amorphous InGaZnO4, O atom (bonded to 2 In, 1 Ga and 1 Zn at 1.85 to 2.55 Å), defect-free, quenched sample 3 / HSE06 on r2SCAN geometries (remark: such values missed their lab check; a learned potential made the glass) / quadrupole coupling C_Q of ¹⁷O 2.97 MHz